Computed values

crystal & space group & theory & formation energy from the elements [eV per atom] \\
\hline
ordered Ta0.25Nb0.75P & No. 8 & PET-OMAD-S (machine-learned potential) & -1.08 \\